Simulation summary

compound & space group & theory & remark & Ti2TaGe6–Ti2TaSi6 mixing energy (C222 endmembers as reference) [meV atom⁻¹] \\
\hline
GeSi5TaTi2 & P1 & WC & doubtful: it includes the strain energy of another functional's geometry & 8.741 \\